Computed values

Na5V3O8 (space group P1) by r2SCAN -> calculated smallest direct gap 0.28 eV